Computed values

- beta-Si₃N₄, germanium substituting for nitrogen (Ge_N), charge -2, spin 1/2, on the N site with 3 Si at a mean 1.74 Å, about Cs symmetry, nucleus: Si with 4 N at 1.67 to 1.74 Å, 3.05 Å from the atom with the most spin, mean of 2 alike: r²SCAN on HSE06 geometries (remark: this charge is never the stable one; the isotropic part lacks core polarization) isotropic ²⁹Si hyperfine coupling a -117 MHz, axial ²⁹Si hyperfine coupling b (A∥ = a + 2b) -6.10 MHz
- diamond cubic Si [Fd-3m], S on Si's site next to a vacancy of Si, charge +1, spin 1/2, about Cs symmetry, nucleus: Si with 4 Si at 2.35 to 2.36 Å, 5.92 Å from the atom with the most spin, mean of 2 alike: DD-PBE0 on HSE06 geometries (remark: the isotropic part lacks core polarization) isotropic ²⁹Si hyperfine coupling a -11.1 MHz, axial ²⁹Si hyperfine coupling b (A∥ = a + 2b) -2.05 MHz